InGaSSe [No. 160] by PBE0@PBE -> calculated band gap E$_g$ 2.16 eV
YScInN3 [I4mm], (110) surface, 7.1 Å film by PBEsol -> EA 3.09 eV